Calculated properties

compound  symmetry  method  remark  result
rhombohedral GeSbSe₃  R-3, No. 148  rev-vdW-DF2  -  arithmetic mean of the Voigt and Reuss shear moduli 15.70 GPa; Young's modulus (Voigt–Reuss–Hill average) 39.90 GPa; elastic constant C11 73.55 GPa; elastic constant C12 25.67 GPa; elastic constant C13 14.98 GPa; elastic constant C33 30.97 GPa
Ru4RhAl5  P4/mmm  PET-OMAD-S (machine-learned potential)  -  arithmetic mean of the Voigt and Reuss shear moduli 102.4 GPa; Young's modulus (Voigt–Reuss–Hill average) 262.7 GPa; elastic constant C11 309.2 GPa; elastic constant C12 147.7 GPa; elastic constant C13 147.2 GPa; elastic constant C33 309.8 GPa
orthorhombic HgCd₄SeTe₄  Imm2, No. 44  PBEsol  -  arithmetic mean of the Voigt and Reuss shear moduli 14.17 GPa; Young's modulus (Voigt–Reuss–Hill average) 38.29 GPa; Hill-averaged Poisson ratio 0.351; longitudinal sound velocity vl (polycrystalline) 3.146 km/s; polycrystalline transverse sound velocity 1.507 km/s
tetragonal Li₂RbKTe₂  P4mm, No. 99  r2SCAN  -  arithmetic mean of the Voigt and Reuss shear moduli 11.63 GPa; Young's modulus (Voigt–Reuss–Hill average) 29.20 GPa; formation energy referenced to the P4/nmm phases of RbLiTe and KLiTe 3.734 meV per atom; Hill-averaged Poisson ratio 0.256; longitudinal sound velocity vl (polycrystalline) 3.196 km/s; polycrystalline transverse sound velocity 1.831 km/s
monoclinic Au₅AgPd₃Mn₂  Cm, No. 8  PET-OMat-S (machine-learned potential)  -  arithmetic mean of the Voigt and Reuss shear moduli 40.12 GPa; Young's modulus (Voigt–Reuss–Hill average) 109.0 GPa; maximum zone-centre vibrational frequency of the computational cell 171.2 cm-1; formation energy referenced to the C2/m phases of Mn₂Pd₃Au₆ and Mn₂Pd₃Ag₆ -12.09 meV per atom; Hill-averaged Poisson ratio 0.358; longitudinal sound velocity vl (polycrystalline) 3.615 km/s
tetragonal Sn₄MnTeSe₄  I4/m, No. 87  MACE-MPA-0 (machine-learned potential)  -  arithmetic mean of the Voigt and Reuss shear moduli 10.91 GPa; Young's modulus (Voigt–Reuss–Hill average) 29.76 GPa; maximum zone-centre vibrational frequency of the computational cell 137.6 cm-1; formation energy referenced to the I4 phases of MnSn₄Te₅ and MnSn₄Se₅ 6.448 meV per atom; Hill-averaged Poisson ratio 0.364
monoclinic Pd₅Ti₂  C2/c, No. 15  MEAM (force field)  -  arithmetic mean of the Voigt and Reuss shear moduli 56.06 GPa; Young's modulus (Voigt–Reuss–Hill average) 152.0 GPa; Hill-averaged Poisson ratio 0.356; longitudinal sound velocity vl (polycrystalline) 5.025 km/s; polycrystalline transverse sound velocity 2.378 km/s; ΘD (elastic) 322.8 K
monoclinic SrS₆  C2/c, No. 15  MACE-MPA-0 (machine-learned potential)  -  arithmetic mean of the Voigt and Reuss shear moduli 5.29 GPa; Young's modulus (Voigt–Reuss–Hill average) 13.94 GPa; maximum zone-centre vibrational frequency of the computational cell 417.9 cm-1; Hill-averaged Poisson ratio 0.318; longitudinal sound velocity vl (polycrystalline) 2.873 km/s; polycrystalline transverse sound velocity 1.485 km/s
orthorhombic Al₃ZrHfSc  Imm2, No. 44  PET-OMAD-S (machine-learned potential)  -  arithmetic mean of the Voigt and Reuss shear moduli 51.74 GPa; Young's modulus (Voigt–Reuss–Hill average) 131.0 GPa; maximum zone-centre vibrational frequency of the computational cell 322.6 cm-1; formation energy referenced to the Imma phases of ScZr₂Al₃ and ScHf₂Al₃ -0.926 meV per atom; Hill-averaged Poisson ratio 0.266; longitudinal sound velocity vl (polycrystalline) 5.257 km/s
tetragonal Y₂SbTe  P4/mmm, No. 123  PET-OMAD-S (machine-learned potential)  -  arithmetic mean of the Voigt and Reuss shear moduli 31.00 GPa; Young's modulus (Voigt–Reuss–Hill average) 80.06 GPa; elastic constant C11 104.0 GPa; elastic constant C12 74.16 GPa; elastic constant C13 13.00 GPa; elastic constant C33 167.4 GPa
orthorhombic ZnHgSeTe  Pmn2₁, No. 31  MACE-MPA-0 (machine-learned potential)  -  arithmetic mean of the Voigt and Reuss shear moduli 16.64 GPa; Young's modulus (Voigt–Reuss–Hill average) 43.93 GPa; Hill-averaged Poisson ratio 0.321; longitudinal sound velocity vl (polycrystalline) 3.094 km/s; polycrystalline transverse sound velocity 1.590 km/s; ΘD (elastic) 171.0 K
rhombohedral WMo₄Al₂  R3m, No. 160  EAM (force field)  -  arithmetic mean of the Voigt and Reuss shear moduli 76.82 GPa; Young's modulus (Voigt–Reuss–Hill average) 202.1 GPa; maximum zone-centre vibrational frequency of the computational cell 279.9 cm-1; formation energy referenced to the R-3m phases of Al₂W₅ and Al₂Mo₅ -16.81 meV per atom; Hill-averaged Poisson ratio 0.315; longitudinal sound velocity vl (polycrystalline) 5.599 km/s
hexagonal Cu₃Pd₃Cr  P6₃/m, No. 176  PET-OMat-S (machine-learned potential)  not the ground state  arithmetic mean of the Voigt and Reuss shear moduli 37.20 GPa; Young's modulus (Voigt–Reuss–Hill average) 102.6 GPa; elastic constant C11 198.5 GPa; elastic constant C12 134.0 GPa; elastic constant C13 91.11 GPa; elastic constant C33 241.8 GPa
tetragonal MoAgLiO₄  I-4, No. 82  PBEsol  -  arithmetic mean of the Voigt and Reuss shear moduli 10.08 GPa; Young's modulus (Voigt–Reuss–Hill average) 27.82 GPa; elastic constant C11 46.07 GPa; elastic constant C12 27.99 GPa; elastic constant C13 39.22 GPa
tetragonal TaCu₂LiSe₄  P-42m, No. 111  SevenNet-0 (machine-learned potential)  -  arithmetic mean of the Voigt and Reuss shear moduli 9.39 GPa; Young's modulus (Voigt–Reuss–Hill average) 23.96 GPa; elastic constant C11 49.05 GPa; elastic constant C12 14.02 GPa; elastic constant C13 4.94 GPa; elastic constant C33 25.55 GPa
monoclinic W₂ZrO₈  C2/c, No. 15  PET-MAD-S 1.6 (machine-learned potential)  -  arithmetic mean of the Voigt and Reuss shear moduli 57.61 GPa; Young's modulus (Voigt–Reuss–Hill average) 149.3 GPa; maximum zone-centre vibrational frequency of the computational cell 973.8 cm-1; Hill-averaged Poisson ratio 0.296; longitudinal sound velocity vl (polycrystalline) 5.351 km/s; polycrystalline transverse sound velocity 2.881 km/s
rhombohedral InZnRhSr  R3m, No. 160  PET-OMAD-S (machine-learned potential)  -  arithmetic mean of the Voigt and Reuss shear moduli 18.43 GPa; Young's modulus (Voigt–Reuss–Hill average) 49.35 GPa; elastic constant C11 92.43 GPa; elastic constant C12 54.48 GPa; elastic constant C13 31.63 GPa; elastic constant C33 60.11 GPa
rhombohedral Hf₆NO  R-3, No. 148  SevenNet-l3i5 (machine-learned potential)  -  arithmetic mean of the Voigt and Reuss shear moduli 47.43 GPa; Young's modulus (Voigt–Reuss–Hill average) 128.3 GPa; elastic constant C11 198.9 GPa; elastic constant C12 103.2 GPa; elastic constant C13 118.3 GPa; elastic constant C33 245.2 GPa
hexagonal In₃ZnAg₃  P6₃/mmc, No. 194  PET-OMAD-S (machine-learned potential)  doubtful: the cell is unstable against strain in DFT  arithmetic mean of the Voigt and Reuss shear moduli 8.95 GPa; Young's modulus (Voigt–Reuss–Hill average) 25.74 GPa; elastic constant C11 71.74 GPa; elastic constant C12 61.88 GPa; elastic constant C13 66.35 GPa; elastic constant C33 107.4 GPa
monoclinic Si₃CO₈  C2, No. 5  SevenNet-0 (machine-learned potential)  -  arithmetic mean of the Voigt and Reuss shear moduli 24.39 GPa; Young's modulus (Voigt–Reuss–Hill average) 64.02 GPa; maximum zone-centre vibrational frequency of the computational cell 1171 cm-1; formation energy referenced to the P1 phases of SiO₂ and CO₂ 32.29 meV per atom; Hill-averaged Poisson ratio 0.312; longitudinal sound velocity vl (polycrystalline) 6.474 km/s
monoclinic Ga₃Ta₄Hf₄Si  P2, No. 3  PET-OMat-S (machine-learned potential)  -  arithmetic mean of the Voigt and Reuss shear moduli 84.49 GPa; Young's modulus (Voigt–Reuss–Hill average) 213.4 GPa; maximum zone-centre vibrational frequency of the computational cell 349.7 cm-1; formation energy referenced to the Ima2 phases of HfTaGa and HfTaSi -3.455 meV per atom; Hill-averaged Poisson ratio 0.263; longitudinal sound velocity vl (polycrystalline) 4.529 km/s
tetragonal Ru₂NiPt  P4mm, No. 99  r2SCAN  -  arithmetic mean of the Voigt and Reuss shear moduli 147.6 GPa; Young's modulus (Voigt–Reuss–Hill average) 377.0 GPa; elastic constant C11 540.0 GPa; elastic constant C12 119.7 GPa; elastic constant C13 208.3 GPa; elastic constant C33 392.5 GPa
orthorhombic HgCu₂SiS₂Se₂  Fmm2, No. 42  PET-OMAD-S (machine-learned potential)  -  arithmetic mean of the Voigt and Reuss shear moduli 24.12 GPa; Young's modulus (Voigt–Reuss–Hill average) 65.09 GPa; Hill-averaged Poisson ratio 0.349; longitudinal sound velocity vl (polycrystalline) 4.201 km/s; polycrystalline transverse sound velocity 2.022 km/s; ΘD (elastic) 248.0 K
tetragonal SnZr₂HfO₈  P-42m, No. 111  r2SCAN  -  arithmetic mean of the Voigt and Reuss shear moduli 48.95 GPa; Young's modulus (Voigt–Reuss–Hill average) 137.2 GPa; formation energy referenced to the P-43m phases of Zr₃SnO₈ and Hf₃SnO₈ 0.481 meV per atom; Hill-averaged Poisson ratio 0.401; longitudinal sound velocity vl (polycrystalline) 6.270 km/s; polycrystalline transverse sound velocity 2.548 km/s